DFT results

formula, space group, theory, E_f [eV per atom]
Sr4Sn3Si, Pmm2, DFT (PBEsol), -0.65